Calculated properties

With r2SCAN, we obtain for Pd2Ag4Au3 [C2/m] a maximum ρλ over the transport axes of 13.6 ×10⁻¹⁶ Ω m².

With r2SCAN, we obtain for orthorhombic CoNi₅Pd₂ [Immm] a Vzz(Co) of -1.85 ×10²¹ V/m², a η of the EFG at Co of 0.86, a Co quadrupolar coupling constant CQ (absolute value) of 18.8 MHz, a max. NQR freq. (Co) of 3.71 MHz, a Vzz(Pd) of 4.57 ×10²¹ V/m² and a η of the EFG at Pd of 0.15.